Task: estimate the r2SCAN meta-GGA result for a neutral F interstitial in LiInRh4O8 [F-43m] (simulation box of 28 atoms).
Answer: largest shift of a host atom 0.127 Å

Task: estimate the DFT (PBEsol) result for a substitutional Se impurity at the Te site in Be2CuGaTe4 [I-42m] (substitution level 1/16).
Answer: substitution energy -0.48 eV

Task: estimate the DFT (PBEsol) result for V3Au2 [I4/mmm].
Answer: bulk modulus 195 GPa

Q: What does DFT (PBEsol) give for CdHg3Se4 [I-42m]?
A: The bulk modulus is 52 GPa.

Q: What does BLYP give for Fe2CoSn3 [Cmmm]?
A: The net moment is 0.40 μB per atom.

Q: What does DFT (PBEsol) give for RbSnSe2S [P-1]?
A: The bulk modulus is 14 GPa.

Q: What does HSE06+D3(BJ) give for a substitutional Sc impurity at the Hf site (site 2 of 4) in ordered HfS1.25Se0.75 [P3m1] (substitution level 1/12) (remark: doubtful: the k-mesh, or the interpolation on it, may be too coarse)?
A: The calculated widest gap near the Fermi level is 1.163 eV, the net spin moment of the cell is 0.000 μB and the largest spin moment on one atom is 0.000 μB.

Task: estimate the DFT (PBEsol) result for the (100) surface of ZrCoGe [Pnma] (13.0 Å film).
Answer: surface energy 2.32 J/m²

Task: estimate the PET-OMAD-S (machine-learned potential) result for a neutral Sr interstitial in SrRu2GeAs [I4mm] (25-atom cell, from the pure elements).
Answer: defect formation energy 4.68 eV

Task: estimate the HSE06 hybrid DFT result for HfV6Ga6 [Immm].
Answer: density of states within about 0.4 eV of the Fermi level 0.606 states/eV per atom

Q: What does HISS give for a slab cut parallel to the (110) plane of Sc2HfCu (about 9 Å thick, orientation given in the ordered crystal's axes, with manganese in place of the outermost copper)?
A: The density of states within about 0.2 eV of the Fermi level is 0.620 states/eV per atom, the spin polarisation near the Fermi level is 20.11 % and the largest spin moment on one atom is 4.476 μB.

Task: estimate the PET-OMat-S (machine-learned potential) result for VCu3O6 [Cmc21].
Answer: bulk modulus 42 GPa

Q: What does HSE06 hybrid DFT give for a (100) slab of AgCuIn2Se4 [I-42m] (film thickness 5.9 Å)?
A: The ionization potential is 6.03 eV.

Task: estimate the r2SCAN meta-GGA result for a neutral S vacancy in Ba2Fe2OS2F2 [I4/mmm] (36-atom cell, from the pure elements).
Answer: defect formation energy 3.21 eV

Task: estimate the BEEF-vdW result for a substitutional Zn impurity at the Ge site in Ca3Ru4Ge4 [I-43m] (substitution level 1/12).
Answer: density of states within about 0.4 eV of the Fermi level 0.565 states/eV per atom

Q: What does WC give for a (100) slab of PbTi2O5 [Pmmn] (film thickness 7.4 Å) (remark: doubtful: it includes the strain energy of another functional's geometry)?
A: The surface energy is 0.78 J/m².

Task: estimate the r2SCAN+D3(BJ) result for a 2D form of AlIn2Se3 [P1] (1L).
Answer: hole mass (harmonic mean over directions) 3.025 m_e

Task: estimate the HSE12s result for a (11-20) slab of MnFe3Ni [R3m] (film thickness 6.1 Å).
Answer: largest spin moment on one atom 4.215 μB

Q: What does r2SCAN+D4+SOC give for the (100) surface of Zn5Se2Te3 [Imm2] (6.3 Å film) (remark: doubtful: it includes the strain energy of another functional's geometry)?
A: The surface energy is 0.45 J/m².

Q: What does DFT-LDA give for a neutral Sc vacancy defect (next to 7 Al, 1 In and 6 Sc) in Sc6InAl5 [Immm] (simulation box of 24 atoms)?
A: The density of states within about 0.4 eV of the Fermi level is 0.666 states/eV per atom.

Q: What does HISS give for a (001) slab of Zr6Ru5Pd [Immm] (film thickness 13.8 Å)?
A: The calculated band gap is 0.00 eV.

Task: estimate the optB88-vdW result for a (10-10) slab of Mg6RhBi2 [P-62m] (film thickness 21.1 Å).
Answer: work function 3.60 eV

Task: estimate the DFT-LDA result for Sr2MoWO6 [C2/m] (remark: doubtful: it includes the strain energy of another functional's geometry).
Answer: energy of mixing from SrMoO3 and SrWO3 in the Imma structure -13.87 meV/atom

Q: What does vdW-DF-cx give for a neutral In antisite on the Sc site in Sc2Ru3In [Cmmm] (24-atom supercell, referenced to the pure elements) (remark: doubtful: it includes the strain energy of another functional's geometry)?
A: The defect formation energy is 1.37 eV.

Task: estimate the DFT (PBEsol) result for a substitutional Sr impurity at the Cs site (5-fold site) in Cs3MnO3 [P1] (substitution level 1/12) (remark: doubtful: the moment doesn't fit the electron count, so bands are partly filled on this k-mesh).
Answer: net spin moment of the cell 0.896 μB and largest spin moment on one atom 2.986 μB

Q: What does DFT (PBEsol) give for a (110) slab of TaRuCoGa [F-43m] (film thickness 4.3 Å)?
A: The calculated band gap is 0.00 eV.

Q: What does r2SCAN meta-GGA give for a substitutional Cd impurity at the Sn site (6-fold site) in CaSn2 [R-3m] (substitution level 1/16)?
A: The lattice constant a is 4.513 Å, the lattice constant c is 31.29 Å, the mean distance from the doped site to its 6 nearest neighbours is 2.994 Å and the change in volume per atom is -0.536 %.

Task: estimate the r2SCAN meta-GGA result for a (11-20) slab of NaCrSe2 [R3m] (film thickness 9.3 Å).
Answer: surface energy 0.76 J/m²

Task: estimate the optB88-vdW result for Nb4GaC2P [P-6m2].
Answer: calculated band gap 0.00 eV

Task: estimate the HSE06 hybrid DFT result for BaZnGa [P63/mmc].
Answer: calculated band gap 0.00 eV

Q: What does HSE06 hybrid DFT give for K2HgSeTe [P21/m]?
A: The energy of formation is -0.91 eV per atom.

Q: What does TM give for Na2LiNb3Rh3In3 [Imm2] (remark: doubtful)?
A: The hole mass (harmonic mean over directions) is 0.368 m_e.